* RbSb(SO4)2 in R32: r2SCAN hole effective mass in the ab plane 10 m_0, c-axis hole mass m_h,c 30 m_0